Calculated properties

NbF₅ on α-cristobalite SiO₂(101) with 4.9 single silanols per nm² (undissociated, 0.61 molecules/nm²) was studied in r2SCAN+rVV10, where its length of the shortest adsorbate-to-surface Nb-O bond equals 2.25 Å, its d_min(H···F) for O-H···F hydrogen bonds donated by the surface equals 1.82 Å and its largest Δd(Nb-F) on adsorption equals 0.067 Å.